DFT results

CsZnP (cesium zinc phosphide) (space group P6$_3$/mmc, hexagonal)
functional: PBEsol
remark: doubtful
direction-averaged optical dielectric constant: 8.901
long-wavelength refractive index n$_∞$ averaged over polarisation directions: 2.983

tetragonal zirconia
functional: AM05
direction-averaged optical dielectric constant: 5.538
long-wavelength refractive index n$_∞$ averaged over polarisation directions: 2.353
double refraction (n$_e$ − n$_o$): -0.147
measured: electronic permittivity = 4.9 (tetragonal, orientation average); ZrO2 (phase not stated): size of the birefringence = 0.07; ZrO2 (tetragonal, P42/nmc): refractive index = 2.05 (film, visible region, approximate)

LiBiSSe (space group R3m, rhombohedral)
functional: PBEsol
remark: doubtful
direction-averaged optical dielectric constant: 11.35
long-wavelength refractive index n$_∞$ averaged over polarisation directions: 3.369

TlO3Br (space group R3m)
functional: PBEsol
direction-averaged optical dielectric constant: 4.027
long-wavelength refractive index n$_∞$ averaged over polarisation directions: 2.007
double refraction (n$_e$ − n$_o$): -0.193

Ca2SeTe (space group R-3m)
functional: PBEsol
direction-averaged optical dielectric constant: 6.449
long-wavelength refractive index n$_∞$ averaged over polarisation directions: 2.539

La$_2$STeH$_2$ (space group P$\bar{3}$m1, trigonal)
functional: r²SCAN
direction-averaged optical dielectric constant: 7.697
long-wavelength refractive index n$_∞$ averaged over polarisation directions: 2.774
double refraction (n$_e$ − n$_o$): -0.023

LiTlS (lithium thallium sulfide) (space group P3m1, trigonal), +1.12% shear strain between [0001] and [1-100]
functional: AM05
direction-averaged optical dielectric constant: 6.474
long-wavelength refractive index n$_∞$ averaged over polarisation directions: 2.544

Li2BaCaAs2 (space group P-3m1)
functional: PBEsol
remark: doubtful
direction-averaged optical dielectric constant: 10.02
κ$_l$,avg (300 K): 1.556 W/m·K
κ$_L$ perpendicular to c at 300 K: 1.841 W/m·K
c-axis lattice thermal conductivity at 300 K: 0.985 W/m·K
lattice thermal conductivity (κ$_{xx}$ + κ$_{yy}$ + κ$_{zz}$)/3 at 300 K with one isotope per element: 1.570 W/m·K
long-wavelength refractive index n$_∞$ averaged over polarisation directions: 3.166

RbNaGe$_2$H$_6$ (space group Pm, monoclinic)
functional: r²SCAN+D3(BJ)
direction-averaged optical dielectric constant: 3.356
long-wavelength refractive index n$_∞$ averaged over polarisation directions: 1.832

Mg3ZnGe4O12 (space group C2)
functional: r²SCAN
direction-averaged optical dielectric constant: 3.316
long-wavelength refractive index n$_∞$ averaged over polarisation directions: 1.821

LuScS$_2$F$_2$ (space group Imma, orthorhombic)
functional: PBEsol
remark: doubtful
direction-averaged optical dielectric constant: 7.491
long-wavelength refractive index n$_∞$ averaged over polarisation directions: 2.737

orthorhombic perovskite strontium zirconate (space group Pnma, orthorhombic)
functional: r²SCAN
direction-averaged optical dielectric constant: 4.246
long-wavelength refractive index n$_∞$ averaged over polarisation directions: 2.061

cadmium silicon phosphide chalcopyrite, +1.2% uniaxial strain along [110]
functional: PBEsol
remark: doubtful
direction-averaged optical dielectric constant: 11.09
long-wavelength refractive index n$_∞$ averaged over polarisation directions: 3.331
measured: unstrained CdSiP2 (I-42d): refractive index = 3.414 (at 632.8 nm, in the basal plane, 300 K)

ZnSiGeO5 (space group C2/c)
functional: r²SCAN+D3(BJ)
direction-averaged optical dielectric constant: 3.394
long-wavelength refractive index n$_∞$ averaged over polarisation directions: 1.842

CaAlBiO (calcium aluminum bismuth oxide) (space group P6$_3$mc, hexagonal)
functional: PBEsol
remark: doubtful
direction-averaged optical dielectric constant: 10.36
κ$_l$,avg (300 K): 2.197 W/m·K
κ$_L$ perpendicular to c at 300 K: 2.178 W/m·K
c-axis lattice thermal conductivity at 300 K: 2.233 W/m·K
lattice thermal conductivity (κ$_{xx}$ + κ$_{yy}$ + κ$_{zz}$)/3 at 300 K with one isotope per element: 2.199 W/m·K
long-wavelength refractive index n$_∞$ averaged over polarisation directions: 3.219

K$_4$InI$_3$Br$_2$ (space group C2/m, monoclinic)
functional: r²SCAN
direction-averaged optical dielectric constant: 3.222
long-wavelength refractive index n$_∞$ averaged over polarisation directions: 1.795